- In4GaAs3Sb2 (space group No. 8): rev-vdW-DF2 ΔE_mix vs. Cm In5As3Sb2 and Cm Ga5As3Sb2 11.58 meV/atom